formula & symmetry & case & theory & remark & smallest-magnitude principal value of the ⁶⁷Zn hyperfine tensor [MHz] & principal component of A(⁶⁷Zn) with the second-largest absolute value [MHz] & zinc-67 hyperfine interaction along the principal axis of strongest coupling [MHz] \\
\hline
wurtzite ZnO & - & missing Zn atom next to Ag incorporated on the Zn sublattice (v$_{\mathrm{Zn}}$–Ag$_{\mathrm{Zn}}$), charge 0, spin 1/2, about Cs symmetry, nucleus: Zn with 4 O at 1.96 to 1.98 Å, 4.39 Å from the atom with the most spin, mean of 2 alike & HSE06 hybrid DFT & the isotropic part lacks core polarization & -1.09 & -1.53 & -1.71 \\
InGaZnO4 & P2/m & interstitial N, Ga and Zn ordered in rows, charge 0, spin 1/2, about Cs symmetry, nucleus: Zn with 4 O at 1.96 to 1.99 Å, 3.22 Å from the atom with the most spin, mean of 2 alike & HSE06 hybrid DFT & the isotropic part lacks core polarization & -0.19 & -0.57 & -0.71 \\